Compound  Space group  Case  Theory  Remark  Surface energy per unit area [J/m2]
NbIrCo(10-10) surface  P6_3/mmc  10.9-Å-thick slab  MS-PBEl  doubtful: it includes the strain energy of another functional's geometry  2.59
TiV2C2(11-20) surface  R-3m  5.9-Å-thick slab  MACE-MPA-0 (machine-learned potential)  -  2.94
BaZn2Sb2(010) surface  Pnma  9.0-Å-thick slab  PBEsol  -  0.53
Ge2SbTe4(110) surface  C2/m  11.6-Å-thick slab  r2SCAN+SOC  doubtful: it includes the strain energy of another functional's geometry  0.19